Compound  Space group  System  Method  Result
P2 S1 Sc3(01-13) surface  P-3m1  -  r2SCAN  work function 3.61 eV
Ga6Sn2GeSe9  P31m  -  r2SCAN+rVV10  density 5.01 g/cm³; energy above competing phases 58 meV/atom; cohesive energy 3.52 eV/atom
CsAg3Hg2SnAs4Te2Se10  C2  -  r2SCAN+rVV10  lattice thermal conductivity in its best direction at 300 K by the Boltzmann equation in r2SCAN 0.25 W/(m K)
MgCdSb4  F222  temperature: 600, bands: hse06, carriers: electrons, doping: 19  perturbation theory (r2SCAN)  electronic permittivity, as AMSET was given it 14.8
TmTh2Pt2AgSn3  Imm2  -  r2SCAN+rVV10  volume 25.3 Å³/atom
ordered Mg0.5Zn0.5S  R3m  -  r2SCAN  density 3.03 g/cm³; energy above competing phases 34 meV/atom; cohesive energy 3.57 eV/atom
S2 Sb2 Te1  R-3m  -  r2SCAN+rVV10  volume 27.0 Å³/atom
Bi3 La1 O13 Pb1 Si3  P6_3  -  r2SCAN  shear modulus 44 GPa; Young's modulus 111 GPa